Computed values

trigonal Ti10GaSb6 (titanium gallium antimonide) in P-31m, no. 162, (11-20) surface / DFT-r2SCAN / energy of adsorption of OH (r²SCAN meta-GGA): -2.15 eV / energy of chlorine adsorption with the regularized-restored SCAN (r²SCAN) functional: -2.37 eV / r2SCAN adsorption energy of Cl relative to that of OH: -0.22 eV
orthorhombic HfTi2N3 (hafnium titanium nitride) in Immm, no. 71, (1 3 0) surface, slab: large / DFT-r2SCAN / energy of adsorption of OH (r²SCAN meta-GGA): -1.88 eV
tetragonal Cu-Be compound CuBe3 in P-4m2, no. 115, (1 0 1) surface / DFT-r2SCAN / energy of adsorption of OH (r²SCAN meta-GGA): -2.12 eV / energy of chlorine adsorption with the regularized-restored SCAN (r²SCAN) functional: -1.82 eV / r2SCAN adsorption energy of Cl relative to that of OH: 0.30 eV
hexagonal CsNi3S4 (cesium nickel sulfide) in P6/mmm, no. 191, (0001) surface, slab: large / DFT-r2SCAN / energy of adsorption of OH (r²SCAN meta-GGA): 1.05 eV / energy of adsorption of OOH (r²SCAN meta-GGA): 4.41 eV / adsorption energy of OH relative to that of OOH at the r²SCAN level: -3.36 eV